| Compound | Symmetry | Functional | Conduction-band effective mass [mₑ] |
|---|---|---|---|
| monoclinic C₄H₆N₆O₃ | C2/c | r²SCAN+rVV10 | 32.00 |
| C15H20N2O3 | Cc | r²SCAN+rVV10 | 8.90 |